Calculated properties

freestanding (011)-oriented Hf0.5Zr0.5O2 thin film 8 cation layers thick, cut from the ferroelectric orthorhombic Pca2_1 phase, polar axis c, Hf and Zr in alternate planes, at -3% biaxial strain, bare, faces named by its polarization as cut / r2SCAN+rVV10 (remark: not checked against measurements; the film left that phase as it relaxed, and what it became depends on the search) / excess stress per face along the cell's 5.09 Å edge (positive if tensile): -3.01 N/m / excess stress per face perpendicular to the cell's 5.09 Å edge (positive if tensile): 11.43 N/m / magnitude of the shear excess stress per face along the cell's 5.09 Å edge: 0.28 N/m
Pmn21-HfO2 (polar orthorhombic) as a freestanding (101) slab 4 cation layers thick, surfaces labeled by the direction of P in the as-cut film, nothing adsorbed, axes of the 3.4 × 5.1 × 3.8 Å cell / r2SCAN+rVV10 (remark: not checked against measurements; the film left that phase as it relaxed, and what it became depends on the search) / excess stress per face along the cell's 5.09 Å edge (positive if tensile): 2.71 N/m / excess stress per face perpendicular to the cell's 5.09 Å edge (positive if tensile): 3.06 N/m / magnitude of the shear excess stress per face along the cell's 5.09 Å edge: 5.74 N/m